Simulation summary

Crystal & Case & Method & Remark & Result \\
\hline
diamond (carbon) & Co(C), charge -1, spin 1, about C3v symmetry, nucleus: Co with 4 C at 1.76 Å, part of the defect and with the most spin & HSE06 hybrid DFT & transition-metal guests' couplings missed their lab check; the orbital term is left out, and may be large & principal component of A(⁵⁹Co) with the smallest absolute value 67.4 MHz; intermediate-magnitude principal value of the ⁵⁹Co hyperfine tensor 67.4 MHz; largest-magnitude principal value of the ⁵⁹Co hyperfine tensor -273 MHz; core contribution to the ⁵⁹Co Fermi-contact hyperfine constant -125 MHz \\
α-cristobalite SiO2(101) with a single-silanol density of 4.9 nm⁻² & reaction O-B(OEt)2* + H2O → O-B(OH)(OEt)* + EtOH (co-reactant's ligand exchange; following O-H* + B(OEt)3 → O-B(OEt)2* + EtOH; the grafted B is bonded to one O of the surface), 1.63 nm² cell & RPBE//r²SCAN+rVV10 & not checked against measurements & E(pre-reaction complex) − E(surface) − E(gas-phase reactant) -0.41 eV; overall reaction energy ΔE (isolated reactants → isolated products) -0.08 eV; energy of the separated products relative to the separated reactants for the best site identified -0.19 eV; reaction energy ΔE_r before product desorption, referenced to the separated reactants -0.34 eV; energy required to desorb the gaseous product 0.26 eV \\